## LaCu2O4 [C2/c]
DFT (r2SCAN) results
remark: the magnetic order is undecided
largest atomic moment: 0.56 μB
magnetisation: 0.00 T
lead of parallel spins over the best other order: -1 meV per magnetic atom

## Fe2AgGe [P-1]
DFT (r2SCAN) results
remark: the magnetic order is undecided
largest atomic moment: 2.69 μB
magnetisation: 1.01 T
size of the spin polarisation at Fermi level: 11 %
lead of parallel spins over the best other order: 0.0 meV per magnetic atom

## ScGa2CrSe6 [Cm]
r2SCAN+rVV10 results
largest atomic moment: 2.94 μB
magnetisation: 0.00 T
lead of parallel spins over the best other order: -8 meV per magnetic atom

## Ni7Mn23O40 [P-1]
r2SCAN+U results
largest atomic moment: 3.98 μB
magnetisation: 1.25 T
lead of parallel spins over the best other order: -31 meV per magnetic atom